Computed values

Crystal	Space group	Theory	Result
rhombohedral InGaSeTe	R3m	LDA	volume per atom 28.1 Å³/atom
monoclinic RuPdNi2Si4	Pm	PBEsol	formation energy per atom -0.63 eV atom⁻¹